Simulation summary

Within r²SCAN+rVV10, MgLiKAs2 (I-4m2) is found to have a net moment of 0.00 μB/atom. Within DFT (r2SCAN), BeHPO4·H2O (Cc) is found to have a net moment of 0.00 μB/atom. Within r²SCAN+U, Fe4Ac3LaO12 (C2/m) is found to have a net moment of 0.00 μB/atom. PtPb4 (P4/nbm) was studied in DFT-PBE, where its net moment equals 0.00 μB/atom. Within r²SCAN+U, FeMn2OF5 (P-42_1m) is found to have a net moment of 0.00 μB/atom. NaLu5C2O4 (C2/m) was studied in DFT (r2SCAN), where its net moment equals 0.00 μB/atom. AlSr2SbO6 (I4/mmm) was studied in DFT (r2SCAN), where its net moment equals 0.00 μB/atom. BeOs2USi (P4/nmm) was studied in DFT (r2SCAN), where its net moment equals 0.41 μB/atom. Within HSEsol, AuTlSe2 (P4/mbm) is found to have a net moment of 0.00 μB/atom. Fe4Ba4O9F2 (C2) was studied in DFT (r2SCAN), where its net moment equals 0.00 μB/atom. VCrN2 (P4/mmm) was studied in DFT (r2SCAN), where its net moment equals 0.32 μB/atom. Sn2Co2Th (I4/mmm) was studied in DFT (r2SCAN), where its net moment equals 0.42 μB/atom.